According to DFT-PBEsol, Cu6Au5Pt (space group Immm, orthorhombic) has a θD^el of 270.5 K. According to DFT (LDA), PtSnTiS6 (space group Cm, monoclinic) (remark: doubtful) has a hole effective mass (harmonic mean over directions) of 0.786 m_e. According to rev-vdW-DF2, a nanosheet of WNbTe4 (space group Cm, monoclinic) (1-layer-thick film) has a work function φ of 5.17 eV. According to hybrid DFT (HSE06), Hf3ZrO8 (space group I-42m) has a calculated largest Eg near the Fermi energy of 6.155 eV and a calculated energy of the lowest unoccupied state relative to the highest occupied state of 6.155 eV. According to DFT (r2SCAN), neutral Ga_As in Ga4N2PAs (space group Pm, monoclinic) (32-atom host supercell) has an electronic density of states near the Fermi level (within about 0.4 eV) of 0.089 states/eV per atom. At the DFT-PBEsol level, Zn_Al in Al2YLa (space group Fm-3m, cubic) (substituted fraction x = 1/16) shows an electronic density of states near the Fermi level (within about 0.4 eV) of 0.509 states/eV per atom. At the SevenNet-0+D3(BJ) (machine-learned potential) level, Tl2O2ClBr (space group Pmm2, orthorhombic) shows a min. optical phonon freq. at Γ (imag. as negative) of 23.19 cm^-1. According to DFT-PBEsol, hexagonal diamond Si (space group P63/mmc) has a length of lattice vector a of 3.830 Å and a c-axis lattice parameter of 6.332 Å. Measurements on Si (P63/mmc) find a = 3.8, c = 6.28 Å (δ, hP4, metastable, decompressed from β-Si).